Computed values

gaseous BMe(hfac), name: (hexafluoroacetylacetonato)(methyl)boron
functional: ωB97M-V//ωB97X-D3(BJ)
remark: not checked against measurements
adiabatic electron affinity EA_ad: 1.78 eV